Compound  Case  Theory  Remark  Result
reaction Ru(acac)2(CO)2* + O* → Ru(CH3C(O)CHC(CH2)O)(acac)(CO)2* + OH* on Ru(0001) precovered with 7.5 O per nm²  1.59 nm² cell, acac: acetylacetonate  harmonic transition-state theory on RPBE//rev-vdW-DF2  may be too fast, as any rise to the separated fragments isn't counted  log10 of the forward rate constant in s⁻¹ at 200 °C, per site at unit coverages 0.7; log10 of the forward rate constant in s⁻¹ at 300 °C, per site at unit coverages 2.8; log10 of the forward rate constant in s⁻¹ at 400 °C, per site at unit coverages 4.3
dissociation of Rh(acac)(CO)₂* into Rh(CO)₂* and acac* on Rh(211) holding 11.2 B adatoms per nm²  1.78 nm² cell, acac: acetylacetonate  harmonic transition-state theory on RPBE//rev-vdW-DF2  the surface itself rearranges; no saddle, and the path may rise further; may be too fast, as any rise to the separated fragments isn't counted  log10 k_f(200 °C) in s⁻¹ 3.4; log10 k_f(300 °C) in s⁻¹ 5.1; log10 k_f(400 °C) in s⁻¹ 6.3
reaction Ir(cod)(Cp)* → Ir(cyclo[CCH2CH2CHCHCH2CH2CH])(Cp)* + H* on Ir(111) precovered with 1.2 (Cp) per nm²  1.61 nm² cell, cod: 1,5-cyclooctadiene  harmonic transition-state theory on RPBE//rev-vdW-DF2  may be too fast, as any rise to the separated fragments isn't counted; the reactant is unbound in this method, so this means little  log10 k_f(200 °C) in s⁻¹ 3.6; log10 k_f(300 °C) in s⁻¹ 5.2; log10 k_f(400 °C) in s⁻¹ 6.4